compound & space group & system & theory & remark & result \\
\hline
AlGa3Cu4Se8(10-1) surface & P1 & terminated by Cu2GaAlSe4 over Cu2Ga2Se4, from the bulk band edges & HSE06 & - & EA 4.19 eV \\
RbZr2(PO4)3 & R-3c & C on O's site, site 36f at 0.05 0.21 0.2 & r²SCAN with HSE06 band edges & further charges may be stable & number of unpaired electrons (q = +4) 0.00; number of unpaired electrons (q = +2) 0.00; number of unpaired electrons (q = 0) 2; number of unpaired electrons (q = -1) 1; number of unpaired electrons (q = -2) 0.00 \\
ZrSiO4 & I41/amd & Y on Zr's site next to Y on Zr's site & HSE06 & shallow levels aren't counted & maximum stable charge 0 e; minimum stable charge -2 e \\
RbFeP2O7 & P21/c & (110) surface, ending in O over half a plane of Rb2O2 and Rb, from the bulk band edges & HSE06 & - & EA 3.78 eV \\